Calculated properties

| compound | symmetry | method | remark | mean Fermi velocity [10⁵ m/s] |
|---|---|---|---|---|
| Pb2CGe | P-4m2, no. 115 | r²SCAN | doubtful | 4.743 |